Calculated properties

With HSE06 on r²SCAN geometries, we obtain for a Ga atom (bonded to 5 O; 3.56 Å from the defect) at an O vacancy (charge +2; the missing O was bonded to 3 In and 1 Zn; nearest metals Zn at 2.0 Å, In at 2.2 Å, In at 2.6 Å, Zn at 2.8 Å and In at 3.2 Å) in amorphous In-Ga-Zn oxide (In:Ga:Zn = 2:1:2) (remark: such values missed their lab check; a learned potential made the glass) a quadrupole coupling C_Q of ⁷¹Ga of -16.0 MHz.

Calculations on antipolar orthorhombic (Pbca) HfO2 doped with 6.25 cat.% Sn (on a (001) polar-phase template at +2% epitaxial strain, in its own energetically favored orientation, one Hf30Sn2O64 quasirandom configuration) with HSE06 on r²SCAN+rVV10 geometries (remark: not checked against measurements) yield a highest filled level relative to the polar Pca21 film's (aligned at the anions) of -0.10 eV and a lowest empty level relative to the polar Pca21 film's (aligned at the anions) of -0.15 eV.